formula, symmetry, theory, modulus of rigidity (G) [GPa], E [GPa]
NaSb3O8, P21/c, r2SCAN, 85, 217
Sc3Ni7B2, P63/mmc, r2SCAN, 87, 223
RhPdP, Pnma, r2SCAN, 61, 164
Ac3SiS2, Pmma, r2SCAN, 37, 93
Li4MgIn2SiTe4Se4, P-42m, r2SCAN+rVV10, 14, 37
BaPdCd2, Cmcm, r2SCAN, 20, 51
La8O10F3, R-3m, r2SCAN, 40, 106
RhSn10Ge4SbO32, Fmmm, r2SCAN, 102, 264
MgInAsTe, Pca21, r2SCAN+rVV10, 19, 49
Ni4Al5S, I4/mmm, r2SCAN, 38, 89
Cs4KVWO4F8, Pmm2, r2SCAN, 12, 32
Mn2Al2Ge, P4/nmm, r2SCAN, 67, 161
Hf3MoN4, Pm-3m, r2SCAN, 149, 380
K2AlF5, P4/mmm, r2SCAN, 18, 45
Zr5TaC6, C2/c, r2SCAN, 190, 454
Re3RuC2, Pmn21, r2SCAN, 243, 607
Ti3Cd2B4, P-3m1, PBEsol, 86, 216
UO2Cl2, Pnma, r2SCAN+rVV10, 19, 47
ThCu6Ga6, Immm, PBEsol, 66, 169
AlGe2VO8, Cmmm, r2SCAN+rVV10, 139, 351
PdGa2S4, P2/c, r2SCAN, 18, 45
Bi(HSeO3)(SeO3), Cmc21, r2SCAN+D4, 7, 18
MnTi3O8, P2, r2SCAN+U, 110, 284
Mn3Al2B2, Cmmm, r2SCAN, 98, 231